1. the gas-phase dissociation MoSCl2 → MoSCl + Cl: PBE0-D3(BJ)//ωB97X-D3(BJ) (remark: not checked against measurements) bond dissociation energy at 0 K 4.11 eV
2. the gas-phase dissociation GeCl3(NEt2) → GeCl2(NEt2) + Cl: r2SCAN-D4//ωB97X-D3(BJ) (remark: not checked against measurements) bond dissociation energy at 0 K 3.61 eV
3. the gas-phase dissociation CH2=CF → CH2C + F, parent molecule: 1-fluorovinyl radical: r2SCAN-D4//ωB97X-D3(BJ) (remark: not checked against measurements) bond dissociation energy at 0 K 4.30 eV
4. splitting of a free RuHF<sub>2</sub> molecule into neutral RuHF and F fragments: r2SCAN-D4//ωB97X-D3(BJ) (remark: not checked against measurements; a ground state's spin is unsure) bond dissociation energy at 0 K 5.06 eV
5. splitting of a free InFI molecule into neutral InI and F fragments: B2GP-PLYP-D3(BJ)//ωB97X-D3(BJ) (remark: not checked against measurements) bond dissociation energy at 0 K 2.78 eV
6. gas-phase RuCl₂(CO)₃ fragmentation yielding RuCl₂(CO)₂ and CO: ωB97M-V//ωB97X-D3(BJ) (remark: not checked against measurements) bond dissociation energy at 0 K 1.24 eV
7. splitting of a free CoBr<sub>3</sub> molecule into neutral CoBr<sub>2</sub> and Br fragments: PBE0-D3(BJ)//ωB97X-D3(BJ) (remark: not checked against measurements) bond dissociation energy at 0 K 1.48 eV
8. the gas-phase dissociation LaCl2(OiPr) → LaCl2 + OiPr: PBE0-D3(BJ)//ωB97X-D3(BJ) (remark: not checked against measurements) bond dissociation energy at 0 K 4.86 eV
9. gas-phase dissociation GeCl2(thf) → GeCl(thf) + Cl, thf: tetrahydrofuran: r2SCAN-D4//ωB97X-D3(BJ) (remark: not checked against measurements) bond dissociation energy at 0 K 4.17 eV
10. splitting of a free MoOClI molecule into neutral MoClI and O fragments: B2GP-PLYP-D3(BJ)//ωB97X-D3(BJ) (remark: not checked against measurements) bond dissociation energy at 0 K 6.88 eV
11. gas-phase dissociation Mo(NCMe)2 → Mo(NCMe) + MeCN, NCMe: acetonitrile: B2GP-PLYP-D3(BJ)//ωB97X-D3(BJ) (remark: not checked against measurements) bond dissociation energy at 0 K 0.48 eV
12. splitting of a free GeFBr<sub>2</sub> molecule into neutral GeFBr and Br fragments: ωB97M-V//ωB97X-D3(BJ) (remark: not checked against measurements) bond dissociation energy at 0 K 1.20 eV
13. splitting of a free WF<sub>5</sub>Cl molecule into neutral WF<sub>4</sub>Cl and F fragments: B2GP-PLYP-D3(BJ)//ωB97X-D3(BJ) (remark: not checked against measurements) bond dissociation energy at 0 K 4.70 eV
14. splitting of a free As(O)H molecule into neutral AsH and O fragments: CCSD(T)//ωB97X-D3(BJ) (remark: not checked against measurements) bond dissociation energy at 0 K 4.65 eV
15. splitting of a free GeHFCl molecule into neutral GeHCl and F fragments: B2GP-PLYP-D3(BJ)//ωB97X-D3(BJ) (remark: not checked against measurements) bond dissociation energy at 0 K 3.83 eV
16. loss of the allyl radical from gaseous Ru(C3H5): ωB97M-V//ωB97X-D3(BJ) (remark: not checked against measurements; an atom's spin-orbit lowering may be too small) bond dissociation energy at 0 K 2.78 eV
17. the gas-phase dissociation Sr(OH)2 → Sr(OH) + OH: B2GP-PLYP-D3(BJ)//ωB97X-D3(BJ) (remark: not checked against measurements) bond dissociation energy at 0 K 4.41 eV
18. the gas-phase dissociation AlMe2(vinyl) → AlMe(vinyl) + CH3: r2SCAN-D4//ωB97X-D3(BJ) (remark: not checked against measurements) bond dissociation energy at 0 K 3.28 eV
19. splitting of a free Ti(O)H molecule into neutral TiO and H fragments: PBE0-D3(BJ)//ωB97X-D3(BJ) (remark: not checked against measurements) bond dissociation energy at 0 K 2.38 eV
20. gas-phase dissociation RhCp(C4H6) → Rh(C4H6) + Cp, ligand: butadiene: ωB97M-V//ωB97X-D3(BJ) (remark: not checked against measurements) bond dissociation energy at 0 K 4.26 eV
21. loss of CO from Fe(CO)<sub>3</sub> to give Fe(CO)<sub>2</sub> in the gas phase: ωB97M-V//ωB97X-D3(BJ) (remark: not checked against measurements) bond dissociation energy at 0 K 1.13 eV
22. gas-phase dissociation IrH(chd) → IrH + chd, chd: 1,3-cyclohexadiene: r2SCAN-D4//ωB97X-D3(BJ) (remark: not checked against measurements) bond dissociation energy at 0 K 3.25 eV
23. gas-phase dissociation GaMe(NHMe) → GaMe + NHMe: ωB97M-V//ωB97X-D3(BJ) (remark: not checked against measurements) bond dissociation energy at 0 K 1.73 eV
24. gas-phase dissociation tBuNH2 → tBu + NH2, parent molecule: tert-butylamine: B2GP-PLYP-D3(BJ)//ωB97X-D3(BJ) (remark: not checked against measurements) bond dissociation energy at 0 K 3.49 eV